Simulation summary

C5A3 (Ca5Al6O14); r2SCAN; energy of a vacancy of O in a face: 5.58 eV
spinel MgMn2O4 in No. 141; r2SCAN+U; energy of a vacancy of O in a face: 3.32 eV
Na5Mn2(CO3)2(PO4)2 in No. 2; r2SCAN+U; energy of a vacancy of O in a face: 4.89 eV
Ca3V5O12 in No. 167; r2SCAN+U; energy of a vacancy of O in a face: 3.52 eV
perovskite CaMnO3 in No. 62; r2SCAN+U; energy of a vacancy of O in a face: 1.37 eV
scheelite SrWO4 in I41/a; r2SCAN; energy of a vacancy of O in a face: 5.35 eV
ZnNiGeO4 in P4122; r2SCAN+U; energy of a vacancy of O in a face: 3.57 eV
orthorhombic YMnO3 in Pnma, element: O, face: (1 2 1); r2SCAN; energy of a vacancy of O in a face: 3.02 eV
V2Mo2O11 in No. 62, element: O, u: Mo 1; r2SCAN+U with 1 eV on Mo; energy of a vacancy of O in a face: 1.97 eV
Mg4Mo3O12 in No. 62; r2SCAN+U; energy of a vacancy of O in a face: 4.23 eV